First-principles data

At the RPBE ΔSCF on r2SCAN+rVV10 geometries level, a surface W atom (bonded to 10 W, and to 5 C of the adsorbate; 0.3 Å above the adsorbate-free surface's top heavy atom) beside the adsorbed product of the step C5H5* → C5H4* + H* (earlier: Cp is adsorbed alone) on clean W(110) surface (coverage 0.88 per nm²) (remark: its lab check passed, but had no case like this; the product may have lower forms) shows a BE(W 4f7/2) relative to the Fermi edge with single-line experimental calibration of 31.71 eV and an EB(W 4f7/2) − EB(substrate W 4f7/2) of 0.32 eV.